Simulation summary

* hexagonal In₃PO₄ [No. 173]: r²SCAN (remark: signs depend on the cell's orientation) piezoelectric stress coefficient (e14) -0.06 C/m², piezoelectric stress coefficient (e15) -0.02 C/m², piezoelectric stress coefficient (e31) -0.03 C/m², piezoelectric stress coefficient (e33) 0.12 C/m²
* γ-Hf(H₂PO₄)(PO₄)·2H₂O: r²SCAN+rVV10 and r²SCAN (remark: signs depend on the cell's orientation) piezoelectric stress coefficient (e34) 0.21 C/m², piezoelectric stress coefficient (e36) 0.07 C/m²